Simulation summary

Formula  Space group  Method  E_f [eV atom⁻¹]
Ga₂IrRu  Fm3̄m, No. 225  PET-OMAD-S (machine-learned potential)  -0.42
AlHg₄InSi₂Sr₂  C2, No. 5  HSE06  -0.28
InNb₂S₈Sc  P2, No. 3  optB88-vdW  -1.19
Se₄Sn₃Sr  Pm3̄m, No. 221  PBEsol  -0.83